Within r2SCAN+rVV10, a top Hf atom (originally bonded to 4 O and 3 Cl) carrying 1 en (en = ethylenediamine) on chlorinated monoclinic HfO2(-111) surface at a Cl coverage of 9.2 nm⁻² (surface area of 1.31 nm² per cell) (remark: includes the strain of a crowded layer) is found to have a Bader charge on Hf of 2.50 e, a total Bader charge of the ligands of 0.23 e, a Δz(Hf), outward positive of 3.33 angstrom, a shortest bond length between the Hf atom and the surface of 2.52 angstrom and a number of unbroken bonds between the Hf atom and the surface of 4.